Simulation summary

r²SCAN gives AuScGeS3 in Cmcm a m_e* of 0.50 mₑ.
r2SCAN+U gives SrCrSn2F8 in Pmmm a m_e* of 3.40 mₑ.
r2SCAN+rVV10 gives C₁₁H₉ClCuN₉ in No. 11 a m_e* of 6.00 mₑ.
r²SCAN predicts that Sr5(AsO4)3Cl in P63/m has a m_e* of 0.46 mₑ.
r2SCAN+rVV10 predicts that C₁₂H₂₄N₆O₆S₄ in No. 2 has a m_e* of 4.30 mₑ.
r²SCAN predicts that FrLi2H3 in Cmcm has a m_e* of 0.46 mₑ.
r2SCAN+rVV10 predicts that 3R-MoS2 in R3m has a m_e* of 0.72 mₑ. Measurements on MoS2 (P63/mmc) find an electron mass of 0.85 m_e (approximate, electron-doped surface layer, density of order 1e13 cm-2, ARPES).
r²SCAN predicts that NaBaBS3 in C2/m has a m_e* of 1.30 mₑ.
r2SCAN+U predicts that BaCoO₂Cl in No. 63 has a m_e* of 2.00 mₑ.
r²SCAN gives Nd2O2Se in P-3m1 a m_e* of 0.63 mₑ.
r²SCAN predicts that RaAmO₃ in No. 167 has a m_e* of 3.10 mₑ.
r2SCAN+U gives Li₂VO(SO₄)₂ in No. 108 a m_e* of 8.90 mₑ.
r2SCAN+rVV10 gives C8H22I6N2Pb in P21/c a m_e* of 0.47 mₑ.
r2SCAN+rVV10 gives C₁₉H₁₄F₂O₅ in No. 2 a m_e* of 10.00 mₑ.
r²SCAN predicts that Sr₂YBiO₆ in No. 225 has a m_e* of 0.46 mₑ.
r²SCAN predicts that PbCrPuO₆ in No. 163 has a m_e* of 12.00 mₑ.